Calculated properties

crystal & symmetry & system & theory & remark & result \\
\hline
SrSn2O3 & Pcca & As on Sn's site & the study of a defect in HSE06 (with r2SCAN+rVV10's lattice and size correction) & - & defect's donor level by HSE06, below the conduction-band bottom 0.61 eV; defect's acceptor level by HSE06, above the valence-band top 2.24 eV; defect's deepest level by HSE06, from the nearer band edge 0.61 eV \\
Lu$_3$TaO$_7$ & #20 & point defect $\mathrm{Mo_{Lu}}$ & the study of a defect in HSE06 (with r2SCAN's lattice and size correction) & - & defect's donor level by HSE06, below the conduction-band bottom 2.28 eV; defect's acceptor level by HSE06, above the valence-band top 4.05 eV; defect's deepest level by HSE06, from the nearer band edge 2.37 eV \\
B8 MgTe & - & point defect $\mathrm{In_{Mg}}$ & the study of a defect in HSE06 (with r2SCAN+rVV10's lattice and size correction) & - & defect's donor level by HSE06, below the conduction-band bottom 0.48 eV; defect's acceptor level by HSE06, above the valence-band top 1.18 eV; defect's deepest level by HSE06, from the nearer band edge 0.48 eV \\
monticellite (CaMgSiO$_4$) & #62 & point defect $\mathrm{Cl_{O}}$ & the study of a defect in HSE06 (with r2SCAN's lattice and size correction) & - & defect's donor level by HSE06, below the conduction-band bottom 1.54 eV; defect's acceptor level by HSE06, above the valence-band top 5.15 eV; defect's deepest level by HSE06, from the nearer band edge 1.54 eV \\
Al$_2$CS & #122 & point defect $\mathrm{P_{S}}$ & the study of a defect in HSE06 (with r2SCAN's lattice and size correction) & - & defect's donor level by HSE06, below the conduction-band bottom 2.30 eV; defect's acceptor level by HSE06, above the valence-band top 0.71 eV; defect's deepest level by HSE06, from the nearer band edge 0.71 eV \\
AgCuInGaTe$_4$ & #82 & point defect $\mathrm{Cl_{i}}$ & the study of a defect in HSE06 (with r2SCAN+rVV10's lattice and size correction) & - & defect's donor level by HSE06, below the conduction-band bottom 0.77 eV; defect's acceptor level by HSE06, above the valence-band top 0.46 eV; defect's deepest level by HSE06, from the nearer band edge 0.46 eV \\
SrIn$_2$Te$_2$Se$_2$ & #66 & point defect $\mathrm{W_{In}}$ & the study of a defect in HSE06 (with r2SCAN+rVV10's lattice and size correction) & - & defect's donor level by HSE06, below the conduction-band bottom 0.66 eV; defect's acceptor level by HSE06, above the valence-band top 2.04 eV; defect's deepest level by HSE06, from the nearer band edge 0.66 eV \\
Ge$_3$F$_8$ & #14 & point defect $\mathrm{Te_{Ge}}$ & the study of a defect in HSE06 (with r2SCAN+rVV10's lattice and size correction) & - & defect's donor level by HSE06, below the conduction-band bottom 4.53 eV; defect's deepest level by HSE06, from the nearer band edge 1.40 eV \\
alpha-quartz SiO$_2$ & #154 & substitutional vanadium on the Si site & the study of a defect in HSE06 (with r2SCAN's lattice and size correction) & - & defect's donor level by HSE06, below the conduction-band bottom 5.06 eV; defect's acceptor level by HSE06, above the valence-band top 4.76 eV; defect's deepest level by HSE06, from the nearer band edge 3.05 eV \\
Bi4As2Se3 & P-3m1 & Mo on Bi's site & the study of a defect in HSE06 (with r2SCAN+rVV10's lattice and size correction) & - & defect's donor level by HSE06, below the conduction-band bottom 0.41 eV; defect's deepest level by HSE06, from the nearer band edge 0.24 eV \\
NbS$_3$-I & - & point defect $\mathrm{V_{Nb}}$ & the study of a defect in HSE06 (with r2SCAN+rVV10's lattice and size correction) & - & defect's donor level by HSE06, below the conduction-band bottom 0.69 eV \\
BiInS$_3$ & #11 & point defect $\mathrm{Ge_{In}}$ & the study of a defect in HSE06 (with r2SCAN+rVV10's lattice and size correction) & - & defect's donor level by HSE06, below the conduction-band bottom 0.85 eV; defect's acceptor level by HSE06, above the valence-band top 1.15 eV; defect's deepest level by HSE06, from the nearer band edge 0.85 eV \\
Mg$_2$Al$_2$Se$_3$S$_2$ & #164 & substitutional vanadium on the Mg site & the study of a defect in HSE06 (with r2SCAN+rVV10's lattice and size correction) & - & defect's donor level by HSE06, below the conduction-band bottom 1.65 eV; defect's deepest level by HSE06, from the nearer band edge 0.79 eV \\
Ho3ONSe2 & C2/m & interstitial Mn & the study of a defect in HSE06 (in r2SCAN's lattice) & 4f levels left out & defect's donor level by HSE06, below the conduction-band bottom 0.30 eV; defect's acceptor level by HSE06, above the valence-band top 2.95 eV; defect's deepest level by HSE06, from the nearer band edge 0.79 eV \\
MoS$_2$ & #194 & point defect $\mathrm{I_{S}}$ & the study of a defect in HSE06 (with r2SCAN+rVV10's lattice and size correction) & - & defect's donor level by HSE06, below the conduction-band bottom 0.46 eV; defect's acceptor level by HSE06, above the valence-band top 1.44 eV; defect's deepest level by HSE06, from the nearer band edge 0.46 eV \\
bixbyite Dy$_2$O$_3$ & - & point defect $\mathrm{Mo_{Dy}}$ & the study of a defect in HSE06 (with r2SCAN's lattice and size correction) & 4f levels left out & defect's donor level by HSE06, below the conduction-band bottom 1.90 eV; defect's acceptor level by HSE06, above the valence-band top 5.05 eV; defect's deepest level by HSE06, from the nearer band edge 2.74 eV \\
ordered Cd$_{0.8}$Zn$_{0.2}$Te & #160 & point defect $\mathrm{P_{Te}}$ & the study of a defect in HSE06 (in r2SCAN+rVV10's lattice) & - & defect's donor level by HSE06, below the conduction-band bottom 1.39 eV; defect's acceptor level by HSE06, above the valence-band top 0.20 eV; defect's deepest level by HSE06, from the nearer band edge 0.20 eV \\
Sr$_3$SiO & #62 & point defect $\mathrm{F_{O}}$ & a hydrogen-like model (on r2SCAN+rVV10's band mass) & a hydrogen-like estimate & defect's donor level by HSE06, below the conduction-band bottom 0.00 eV; defect's deepest level by HSE06, from the nearer band edge 0.00 eV \\
InF & #57 & point defect $\mathrm{Ga_{i}}$ & a hydrogen-like model (on r2SCAN+rVV10's band mass) & a hydrogen-like estimate & defect's donor level by HSE06, below the conduction-band bottom 0.00 eV \\
CdInPS & #160 & point defect $\mathrm{Ge_{Cd}}$ & the study of a defect in HSE06 (with r2SCAN+rVV10's lattice and size correction) & - & defect's donor level by HSE06, below the conduction-band bottom 0.63 eV; defect's deepest level by HSE06, from the nearer band edge 0.63 eV \\
6H-SiC & - & point defect $\mathrm{O_{Si}}$ & the study of a defect in HSE06 (with r2SCAN's lattice and size correction) & - & defect's donor level by HSE06, below the conduction-band bottom 1.77 eV; defect's acceptor level by HSE06, above the valence-band top 1.64 eV; defect's deepest level by HSE06, from the nearer band edge 1.27 eV \\
Lu2O2(O2) & C2/m & interstitial Cl & the study of a defect in HSE06 (with r2SCAN's lattice and size correction) & - & defect's donor level by HSE06, below the conduction-band bottom 4.79 eV; defect's acceptor level by HSE06, above the valence-band top 1.19 eV; defect's deepest level by HSE06, from the nearer band edge 1.19 eV \\
Ga$_2$GeS & #122 & point defect $\mathrm{As_{Ge}}$ & a hydrogen-like model (on r2SCAN's band mass) & a hydrogen-like estimate & defect's donor level by HSE06, below the conduction-band bottom 0.01 eV; defect's deepest level by HSE06, from the nearer band edge 0.01 eV \\
wurtzite GaN & - & point defect $\mathrm{Ti_{Ga}}$ & the study of a defect in HSE06 (with r2SCAN's lattice and size correction) & - & defect's donor level by HSE06, below the conduction-band bottom 0.21 eV; defect's deepest level by HSE06, from the nearer band edge 0.21 eV \\